First-principles data

We ran r2SCAN on YSc$_3$Al$_4$Ge$_4$ (Cm) and found that its mean atomic volume is 18.5 A^3/atom.
We ran HISS on Hg$_4$Mg$_2$SeTe$_5$ (Cm) and found that its mean atomic volume is 33.1 A^3/atom.